When the band of the bend of SiH bonded to Si (mixed with the bend of SiH bonded to three Si; one mode per cell) at the reacting site after the step SiH2CH3* → SiH* + CH4(g) (at two bonded surface atoms (Si-SiH2CH3 and Si-H)) on otherwise H-terminated Si(110) (cell area 1.3 nm²) is calculated with r2SCAN+rVV10 (remark: not checked against measurements; the product may have lower forms), the IR intensity per cell with the field normal to the surface is 0.5 km/mol.
We ran DFT-PBEsol on the band of the torsion of OH bonded to Si (mixed with the bend of OH bonded to Hf; one mode per cell) at the reacting site after the step O-Hf(C5H5)(NMe2)(OH)* + H2O → O-Hf(C5H5)(OH)2* + HNMe2 (earlier: HfCp(NMe2)3 binds at O-H and loses NMe2 as HNMe2, then H2O replaces the grafted group's NMe2 with OH, releasing HNMe2) on SiO2(101) (α-cristobalite, 4.9 single silanols/nm²) (cell area 1.6 nm²) (remark: not checked against measurements; the product may have lower forms; rough, from few k-points) and found that its total in-plane IR intensity per cell (both components added) is 200 km/mol.
When the band of the rock of CH3 bonded to N (the 2nd highest in wavenumber of 3 such; one mode per cell) at the reacting site after the step N-Hf(NH2)(NMe2)2* + NH3 → N-Hf(NH2)2(NMe2)* + HNMe2 (earlier: Hf(NMe2)4 binds at N-H and loses NMe2 as HNMe2, then NH3 replaces the grafted group's NMe2 with NH2, releasing HNMe2) on (0001) surface of β-Si3N4 bearing 6.0 NH2 and 6.0 NH per square nanometer (cell area 1.5 nm²) is calculated with DFT-PBEsol (remark: not checked against measurements; another conformer than in r2SCAN+rVV10; the product may have lower forms; rough, from few k-points), the total in-plane IR intensity per cell (both components added) is 4.1 km/mol.